Simulation summary

1. α-cristobalite SiO$_{2}$(101) surface with 4.9 single silanols/nm², etch step (*O)HfF3 + HCl(g) → *OH + HfClF3(g) (HCl breaking the last Hf-O back bond; once the site has reacted with 2 HF; Hf in place of the reacting Si atom; the site also has a dative bond to *OH), simulation cell of 1.63 nm²: r²SCAN+rVV10 (remark: the reference surface relaxed to a lower form; the saddle covers only a later part of the step) outward dipole moment of the cell at the TS relative to the unreacted surface 0.12 e Å
2. the aqueous cleavage of the Si-B bond of SiH2(OH)-BH3⁻ (a cluster model of boron-doped silicon) by F⁻, 3 further explicit waters, etchant at 1 mol/L, direct path with no adduct: ωB97M-V/C-PCM//B3LYP-D4 (remark: this method missed its lab check; continuum solvation is poor at so high a charge) ΔG‡(25 °C, largest rise from reactants or any earlier minimum) 159.3 kJ mol⁻¹, log10 of the Eyring rate constant per bond (s⁻¹) at 25 °C and 1 M etchant -15.1